formula, symmetry, system, functional, remark, EA [eV]
PdGeS₃, Cmc2₁, "two-dimensional (2D) nanosheet, number of layers: 1", HSE06, -, 4.44
PtHfS₃Se, -, "P_Se center in a sheet, with 25% phosphorus", HSEsol, doubtful, 5.32
TlLuPo₂, R3̄m, "(112̄0) surface plane, 6.6 Å thick", WC, -, 3.67
Cd₃Mg₂S₃Te₂, R3m, "(112̄0) surface plane, 6.4 Å thick", sX-LDA, -, 3.90
Sb₆SSe₃Te₅, Cm, "two-dimensional (2D) nanosheet, number of layers: 1", HISS, doubtful, 4.31
InAlPSb, P3m1, "(11-20) surface, 6.4 Å film", HSE06@PBE, -, 4.11
GdRbO₂, R3̄m, "(112̄0) surface plane, 5.3 Å thick", r2SCAN, -, 1.27
PbCd3S4, Cm, "(010) surface, 10.5 Å film", PBEsol, -, 3.81
K2MnCl4Br2, I4/mmm, "(101) surface, 5.7 Å film", PBEsol, -, 5.20
AlSiP₃, Pnma, "(001) surface plane, 6.1 Å thick", PBEsol, -, 4.04
AuInTe2, I-42m, "(001) surface, 20.7 Å film", HSEsol, doubtful: the cell may not be fully relaxed, 4.16
BiSr₂RbO₅, Immm, "(100) surface plane, 6.3 Å thick", HSE06, -, 2.53
HgCd₂SeTe₂, Cm, "(010) surface plane, 4.5 Å thick", LDA, -, 3.77
LiNaTe, P4/nmm, "(100) surface plane, 11.2 Å thick", sX-LDA, -, 2.93
barium cuprate, P3₁21, "(101̄0) surface plane, 6.5 Å thick", PBEsol, -, 2.35
Li2O, Fm-3m, "(311) surface, 5.5 Å film", r2SCAN+D3(BJ)-ATM, -, 1.18